Simulation summary

Calculations on Bi on the Si site in tetragonal GeP₄SiZn₂ in #82 with the study of a defect (r2SCAN, against HSE06's band edges) yield a defect's formation energy in mid-gap, under the growth that favours it of 2.07 eV and a defect's formation energy in mid-gap on its cheapest site, under the growth that favours it of 2.07 eV.
With r2SCAN+rVV10, we obtain for orthorhombic BaCuS₃Sc in #63 a formation energy of -1.9 eV/atom.
With isotropic Eliashberg theory in r2SCAN, we obtain for Cu3Sn in P63/mmc a superconducting temperature by isotropic Eliashberg theory in r2SCAN of 0.0 K. As measured, Cu3Sn (phase not stated) has a superconducting temperature of 1.31 K.
Calculations on tetragonal In₂PbY in #123 with r2SCAN yield a density of 8.39 g/cm³, an energy above competing phases of 16 meV/atom, a cohesive energy of 3.40 eV/atom and a states at Fermi level of 0.43 per eV per atom.
Calculations on interstitial S in Nb2Te3 in C2/m with r2SCAN+rVV10 (remark: for that concentration alone) yield a binding energy of one added S atom of -0.47 eV.
Calculations on tetragonal Cd₂CuGaTe₄ in #82 with DD-r2SCANH with spin-orbit coupling yield an excess of the least direct gap over the band gap by DD-r2SCANH of 0.00 eV.
Calculations on orthorhombic GaPSr in #63 with HSE06 yield a formation energy of -0.8 eV/atom.
With HSE06, we obtain for rhombohedral Al₅La₂O₂₄Sr₆Ta₃ in #166 a volume of 12 Å³/atom.
Calculations on tetragonal AsPd₅Tl(101) surface in #123 with r2SCAN yield a work function of 4.4 eV.
Calculations on the (110) surface of Na3LiTeO5 in P-1 (atoms: as cut) with r2SCAN+rVV10 yield a semilocal ionisation energy of 5.55 eV and a semilocal electron affinity of 2.39 eV.
Calculations on the (010) surface of BiCdS2Cl in Pnma with r2SCAN yield a semilocal ionisation energy of 6.07 eV and a semilocal electron affinity of 3.73 eV.
Calculations on the (100) surface of CdAs2 in I4122 with r2SCAN yield a surface energy of 0.5 J/m2.